DFT results

[RPBE//rev-vdW-DF2] loss of one H atom from adsorbed NH2N to the Ru(0001) surface, leaving NHN* and H* (remark: not checked against measurements): reaction energy relative to isolated adsorbed species, without coadsorbate interactions = 0.00 eV
[optB88-vdW//rev-vdW-DF2] loss of one N atom from adsorbed NH2N to the Mo(111) surface, leaving NH2* and N* (remark: not checked against measurements): reaction energy relative to isolated adsorbed species, without coadsorbate interactions = -2.08 eV